Task: estimate the PET-MAD-S 1.6 (machine-learned potential) result for Cu₂In₂SSe₂Te (C2, No. 5).
Answer: atomic volume 25.0 Å³ per atom

Task: estimate the r²SCAN result for Zn2SO (P-4m2) (remark: doubtful: it includes the strain energy of another functional's geometry).
Answer: mixing energy relative to ZnO and ZnS in the F4̄3m structure 107.7 meV atom⁻¹

Q: What does MACE-MPA-0 (machine-learned potential) give for a neutral In vacancy (site 2 of 3) in In3GaAs2Sb2 (Pm) (32-atom cell, from the pure elements)?
A: The formation energy E_f is 1.14 eV.

In the lab, bulk InN (P63mc) shows a band gap of 0.7 eV (approximate).
Task: estimate the PW91 result for the (10-10) surface of wurtzite InN (P63mc) (9.3 Å film).
Answer: calculated bandgap 0.32 eV

Task: estimate the AM05 result for As₅Ga₆Sb (R3, No. 146).
Answer: calculated width of the largest electronic gap close to E_F 0.243 eV and calculated E_gap (HOMO-LUMO) 0.243 eV

Q: What does PBE+D3(BJ) give for a sheet of InGaS2 (R3m) (3 layers)?
A: The calculated lowest direct bandgap is 1.195 eV.

Q: What does SevenNet-0 (machine-learned potential) give for O₄WZr (Pc, No. 7)?
A: The Hill shear modulus is 43.56 GPa, the Young's modulus (Voigt–Reuss–Hill average) is 118.4 GPa, the highest Gamma-point phonon wavenumber of the calculated cell is 568.8 cm⁻¹, the ν_VRH is 0.359, the speed of sound (longitudinal, polycrystalline) is 5.042 km s⁻¹ and the polycrystalline transverse sound velocity is 2.362 km s⁻¹.

Task: estimate the GGA-PBEsol result for N₃ScZr₂ (Immm, No. 71).
Answer: density 6.437 g/cm^3, average nearest-neighbour interatomic distance 2.252 Å, unit cell dimension a 3.198 Å, unit cell dimension b 4.522 Å, c-axis length 9.612 Å and average distance between Zr and its 6 nearest neighbours 2.267 Å

Q: What does DFT-LDA give for an ultrathin sheet of S₂SeTe₅Ti₄ (remark: doubtful)?
A: The unit cell dimension a is 6.896 Å.

Task: estimate the GGA-PBEsol result for NiSi₄TiZr₂ (Pm, No. 6).
Answer: bulk elastic modulus 146 GPa

Task: estimate the GGA-PBE result for a neutral Ga vacancy (site 2 of 3) in InGa3Al2N6 (P3m1) (36-atom cell).
Answer: average outward relaxation of the first-neighbor shell around the defect 0.249 Å and max. displacement of host atoms 0.266 Å

Q: What does GGA-PBEsol give for TiW2 (Cmmm)?
A: The calculated bandgap is 0.00 eV.

Task: estimate the r²SCAN result for a (0001) slab of InMo₃Te₃ (P6₃/m, No. 176) (9.2 Å slab).
Answer: surface energy γ 0.82 J/m²

Task: estimate the revPBE result for the (110) surface of W2CoNi (Pmmm) (8.7 Å film).
Answer: workfunction 4.95 eV

Q: What does optB88-vdW give for an ultrathin sheet of α-Cl₃Ti (R3̄, No. 148) (1L)?
A: The workfunction is 5.30 eV.

Task: estimate the WC result for Al₂InO₈ScZn₂ (Pm, No. 6).
Answer: ΔE_f -2.50 eV atom⁻¹

Task: estimate the PET-OMat-S (machine-learned potential) result for a neutral aluminum monovacancy (next to 3 As and 1 P) in Al₃AsP₂ (P3m1, No. 156) (pure-element reservoirs, 24-atom supercell).
Answer: formation energy E_f 3.99 eV

Q: What does DFT-LDA give for a (110)-oriented film of CoFe (around 8 angstroms thick, outermost iron swapped out for titanium)?
A: The workfunction is 4.57 eV.

Task: estimate the r²SCAN result for a neutral silicon monovacancy (site 1 of 9) in CSi₃ (P3m1, No. 156) (supercell of 36 atoms).
Answer: mean density of states in a window of roughly ±0.4 eV centred on E_F 0.140 states/eV per atom

Task: estimate the DFT-LDA result for Cu3Zr2Zn (P-3m1) (remark: doubtful: it includes the strain energy of another functional's geometry).
Answer: ΔE_f -0.18 eV atom⁻¹

Task: estimate the rVV10 result for Bi₂Sb₂Se₃Te₃ (R3m, No. 160).
Answer: calculated E_gap (HOMO-LUMO) 0.186 eV

Q: What does PET-OMat-S (machine-learned potential) give for Cd5S3Se2 (Cm)?
A: The ΔE_f is -0.63 eV atom⁻¹.

Q: What does TPSS give for a nitrogen-on-carbon substitution (site 4 of 4) in C₅Ge₃Si₈ (P4̄, No. 81) (1 out of 10) (remark: doubtful: it includes the strain energy of another functional's geometry)?
A: The ΔE_sub is -0.09 eV.

Q: What does SevenNet-l3i5 (machine-learned potential) give for IrSnO4 (Cmmm)?
A: The Hill shear modulus is 81.49 GPa and the Young's modulus (Voigt–Reuss–Hill average) is 216.5 GPa.

Q: What does r²SCAN give for chalcopyrite BeN₂Si?
A: The unit cell dimension a is 4.055 Å and the c-axis length is 8.121 Å.

As measured, SiC (phase not stated) has a formation enthalpy of -65.3 kJ/mol (298 K, marked uncertain).
Task: estimate the GGA-PBEsol result for SiC (Cm).
Answer: ΔE_f 0.56 eV atom⁻¹

Q: What does GGA-PBE give for a neutral N interstitial in EuCo2Al9 (P6/mmm) (24-atom cell)?
A: The max. displacement of host atoms is 0.110 Å.

Task: estimate the MACE-MPA-0 (machine-learned potential) result for Na₂NbS₆Ta (R3, No. 146).
Answer: atomic volume 22.2 Å³ per atom

Q: What does PW91 give for a (110) slab of AlCu₂Ti (P4mm, No. 99) (10.3 Å slab) (remark: doubtful: it includes the strain energy of another functional's geometry)?
A: The surface energy γ is 1.47 J/m².

Q: What does PBE+D3(BJ) give for an ultrathin sheet of ordered In₀.₅Ga₀.₅Se (P3̄m1, No. 164) (1L)?
A: The energy of cleavage is 0.30 J/m².

Task: estimate the DFT-LDA result for Zr2CN (P-3m1).
Answer: mean density of states in a window of roughly ±0.4 eV centred on E_F 0.228 states/eV per atom

Task: estimate the SevenNet-0+D3(BJ) (machine-learned potential) result for a (112̄0) slab of layered α-AlLiO₂ (8.4 Å slab).
Answer: surface energy γ 2.38 J/m²